At the LAK + Boltzmann transport with a constant mean free path level, Nb5Ga3 (space group I4/mcm) (r2SCAN structure) (remark: not checked against measurements) shows a three-axis-averaged transverse orbital Δρ/ρ(0) at Bℓ = 100 T nm (ℓ the mean free path) of 3.5 %, a three-axis-averaged transverse orbital Δρ/ρ(0) at Bℓ = 1000 T nm (ℓ the mean free path) of 68 %, a relative resistivity change from orbital motion in a longitudinal magnetic field, averaged over three axes at Bℓ = 100 T nm of 2.0 % and a relative resistivity change from orbital motion in a longitudinal magnetic field, averaged over three axes at Bℓ = 1000 T nm of 24 %.
At the LAK + Boltzmann transport with a constant mean free path level, Ba2Nb5O9 (space group P4/mmm) (r2SCAN structure) (remark: not checked against measurements) shows a three-axis-averaged transverse orbital Δρ/ρ(0) at Bℓ = 100 T nm (ℓ the mean free path) of 0.68 %, a three-axis-averaged transverse orbital Δρ/ρ(0) at Bℓ = 1000 T nm (ℓ the mean free path) of 51 %, a relative resistivity change from orbital motion in a longitudinal magnetic field, averaged over three axes at Bℓ = 100 T nm of 0.024 % and a relative resistivity change from orbital motion in a longitudinal magnetic field, averaged over three axes at Bℓ = 1000 T nm of 0.27 %.
According to r²SCAN + spin-orbit coupling + Boltzmann transport with a constant mean free path, NiBi3 (space group Pnma) (r2SCAN structure, axes b < a < c) (remark: not checked against measurements; without dispersion, so weakly bound layers or chains may lie too far apart) has a three-axis-averaged transverse orbital Δρ/ρ(0) at Bℓ = 100 T nm (ℓ the mean free path) of 2.0 %, a three-axis-averaged transverse orbital Δρ/ρ(0) at Bℓ = 1000 T nm (ℓ the mean free path) of 69 %, a relative resistivity change from orbital motion in a longitudinal magnetic field, averaged over three axes at Bℓ = 100 T nm of 0.62 % and a relative resistivity change from orbital motion in a longitudinal magnetic field, averaged over three axes at Bℓ = 1000 T nm of 15 %.
According to r²SCAN + spin-orbit coupling + Boltzmann transport with a constant mean free path, ZrSb (space group P213) (r2SCAN structure) (remark: not checked against measurements) has a three-axis-averaged transverse orbital Δρ/ρ(0) at Bℓ = 100 T nm (ℓ the mean free path) of 1.7 %, a three-axis-averaged transverse orbital Δρ/ρ(0) at Bℓ = 1000 T nm (ℓ the mean free path) of 33 %, a relative resistivity change from orbital motion in a longitudinal magnetic field, averaged over three axes at Bℓ = 100 T nm of 0.16 % and a relative resistivity change from orbital motion in a longitudinal magnetic field, averaged over three axes at Bℓ = 1000 T nm of 2.6 %.
According to HSE06 + Boltzmann transport with a constant mean free path, C40 VSi2 (space group P6_222) (r2SCAN structure) (remark: not checked against measurements) has a three-axis-averaged transverse orbital Δρ/ρ(0) at Bℓ = 100 T nm (ℓ the mean free path) of 0.47 %, a three-axis-averaged transverse orbital Δρ/ρ(0) at Bℓ = 1000 T nm (ℓ the mean free path) of 24 %, a relative resistivity change from orbital motion in a longitudinal magnetic field, averaged over three axes at Bℓ = 100 T nm of 0.35 % and a relative resistivity change from orbital motion in a longitudinal magnetic field, averaged over three axes at Bℓ = 1000 T nm of 16 %.
According to PBEsol + Boltzmann transport with a constant mean free path, CaZnSn (space group P6_3mc) (r2SCAN structure) (remark: not checked against measurements) has a three-axis-averaged transverse orbital Δρ/ρ(0) at Bℓ = 100 T nm (ℓ the mean free path) of 1.7 %, a three-axis-averaged transverse orbital Δρ/ρ(0) at Bℓ = 1000 T nm (ℓ the mean free path) of 87 %, a relative resistivity change from orbital motion in a longitudinal magnetic field, averaged over three axes at Bℓ = 100 T nm of 0.23 % and a relative resistivity change from orbital motion in a longitudinal magnetic field, averaged over three axes at Bℓ = 1000 T nm of 5.5 %.
At the HSE06 + Boltzmann transport with a constant mean free path level, BaCu8P4 (space group I4/m) (r2SCAN structure) (remark: not checked against measurements) shows a three-axis-averaged transverse orbital Δρ/ρ(0) at Bℓ = 100 T nm (ℓ the mean free path) of 2.6 %, a three-axis-averaged transverse orbital Δρ/ρ(0) at Bℓ = 1000 T nm (ℓ the mean free path) of 50 %, a relative resistivity change from orbital motion in a longitudinal magnetic field, averaged over three axes at Bℓ = 100 T nm of 1.4 % and a relative resistivity change from orbital motion in a longitudinal magnetic field, averaged over three axes at Bℓ = 1000 T nm of 25 %.
According to HSE06 + Boltzmann transport with a constant mean free path, Ni2Ge (space group P63/mmc) (r2SCAN structure) (remark: not checked against measurements; the lattice has imaginary phonons at 295 K in one or more functionals) has a three-axis-averaged transverse orbital Δρ/ρ(0) at Bℓ = 100 T nm (ℓ the mean free path) of 0.73 %, a three-axis-averaged transverse orbital Δρ/ρ(0) at Bℓ = 1000 T nm (ℓ the mean free path) of 20 %, a relative resistivity change from orbital motion in a longitudinal magnetic field, averaged over three axes at Bℓ = 100 T nm of 0.36 % and a relative resistivity change from orbital motion in a longitudinal magnetic field, averaged over three axes at Bℓ = 1000 T nm of 9.1 %.
At the LAK + Boltzmann transport with a constant mean free path level, A7 P (space group R-3m) (r2SCAN structure) (remark: not checked against measurements; without dispersion, so weakly bound layers or chains may lie too far apart) shows a three-axis-averaged transverse orbital Δρ/ρ(0) at Bℓ = 100 T nm (ℓ the mean free path) of 3.1 %, a three-axis-averaged transverse orbital Δρ/ρ(0) at Bℓ = 1000 T nm (ℓ the mean free path) of 91 %, a relative resistivity change from orbital motion in a longitudinal magnetic field, averaged over three axes at Bℓ = 100 T nm of 1.4 % and a relative resistivity change from orbital motion in a longitudinal magnetic field, averaged over three axes at Bℓ = 1000 T nm of 33 %.
According to PBEsol + Boltzmann transport with a constant mean free path, MgZr2 (space group R-3m) (r2SCAN structure) (remark: not checked against measurements) has a three-axis-averaged transverse orbital Δρ/ρ(0) at Bℓ = 100 T nm (ℓ the mean free path) of 1.3 %, a three-axis-averaged transverse orbital Δρ/ρ(0) at Bℓ = 1000 T nm (ℓ the mean free path) of 48 %, a relative resistivity change from orbital motion in a longitudinal magnetic field, averaged over three axes at Bℓ = 100 T nm of 0.61 % and a relative resistivity change from orbital motion in a longitudinal magnetic field, averaged over three axes at Bℓ = 1000 T nm of 22 %.
According to PBEsol + Boltzmann transport with a constant mean free path, CaMgPb (space group Pnma) (r2SCAN structure, axes b < a < c) (remark: not checked against measurements; its Fermi surface is small, so slight doping could change this greatly) has a three-axis-averaged transverse orbital Δρ/ρ(0) at Bℓ = 100 T nm (ℓ the mean free path) of 3.5 %, a three-axis-averaged transverse orbital Δρ/ρ(0) at Bℓ = 1000 T nm (ℓ the mean free path) of 130 %, a relative resistivity change from orbital motion in a longitudinal magnetic field, averaged over three axes at Bℓ = 100 T nm of 0.72 % and a relative resistivity change from orbital motion in a longitudinal magnetic field, averaged over three axes at Bℓ = 1000 T nm of 13 %.
According to PBEsol + Boltzmann transport with a constant mean free path, LuPdAl (space group P-62m) (r2SCAN structure) (remark: not checked against measurements) has a three-axis-averaged transverse orbital Δρ/ρ(0) at Bℓ = 100 T nm (ℓ the mean free path) of 2.4 %, a three-axis-averaged transverse orbital Δρ/ρ(0) at Bℓ = 1000 T nm (ℓ the mean free path) of 56 %, a relative resistivity change from orbital motion in a longitudinal magnetic field, averaged over three axes at Bℓ = 100 T nm of 1.3 % and a relative resistivity change from orbital motion in a longitudinal magnetic field, averaged over three axes at Bℓ = 1000 T nm of 25 %.